Simulation summary

Sr2TaNO3 in Cmcm
functional: r2SCAN+rVV10
remark: doubtful
orientationally averaged effective hole mass (harmonic average): 0.491 m₀